DFT results

1. monoclinic SrGeN₂O₈ (C2/m, #12): HSE06 hybrid DFT calculated band gap 4.74 eV
2. Hf3TiSe8 (R-3m), at 4.5 GPa: HSE06+D3(BJ) (remark: doubtful) calculated band gap 0.28 eV
3. MoWO₆, 2D sheet: HSE12s calculated band gap 2.89 eV
4. trigonal FeRuSrO₆ (P3̄1c, #163): HSE06 hybrid DFT calculated band gap 1.84 eV
5. tetragonal NbBAsO (P4/nmm, #129): vdW-DF-cx calculated band gap 0.00 eV
6. tetragonal PbTiMg₂ (P4/mmm, #123): PBEsol+SOC calculated band gap 0.00 eV
7. tetragonal Ni₂NbZrSi₄ (P4mm, #99): PBEsol+DMFT calculated band gap 0.00 eV
8. rhombohedral Zn₂Hg₃Mg₂S₇ (R3m, #160): GGA-PBEsol calculated band gap 0.47 eV
9. tetragonal MgBeO₂ (I4̄2d, #122): DD-r2SCANH calculated band gap 8.26 eV
10. tetragonal Bi₂Ca₂SrBaO (I4mm, #107): GGA-PBEsol calculated band gap 0.50 eV
11. V2Al (Cmcm): AM05 calculated band gap 0.00 eV
12. Ti3Ni3Si2Ge (P-6), on the lattice of Ti3Pd3Si2Ge: HSE06 hybrid DFT calculated band gap 0.00 eV
13. monoclinic C₈H₆Se₂ (P2₁/c, #14): HSE06+D3(BJ) calculated band gap 3.16 eV
14. WCd12 (Im-3): GGA-PBEsol calculated band gap 0.00 eV
15. trigonal Hf₃Br₂Cl₄ (P3m1, #156): r2SCAN+rVV10 calculated band gap 0.77 eV
16. Ti2NbHfSi4 (Pmmm), on the lattice of Ti2NbVSi4: r2SCAN meta-GGA calculated band gap 0.00 eV